[a model fitted to full electron-phonon transport (PBEsol, on bands fitted to HSE06's, with spin-orbit coupling)] B1 Cu1 Te2 (space group I-42d), carriers: holes: best power factor with holes, as a mean over directions, by a model fitted to full matrix elements = 54 μW/(cm K²)
[r²SCAN] Sc3ZnAl7Ge (space group Cmcm): density = 3.73 g/cm³, energy above competing phases = 23 meV/atom, states at Fermi level = 0.28 per eV per atom
[HSE06] Cd3 O8 Sb2 (space group C2/c): calculated least direct gap = 2.27 eV
[r²SCAN] Zr2N2Te (space group P-3m1): volume = 16.8 Å³ per atom